HSE06 hybrid DFT run on tetragonal rutile SnO2, O self-interstitial (O_i), charge +1, spin 1/2, about C1 symmetry, nucleus: Sn with 6 O at 2.04 to 2.09 Å, 3.41 Å from the atom with the most spin (remark: the isotropic part lacks core polarization) finished: isotropic ¹¹⁹Sn hyperfine coupling a = -5.13 MHz, axial ¹¹⁹Sn hyperfine coupling b (A∥ = a + 2b) = -0.70 MHz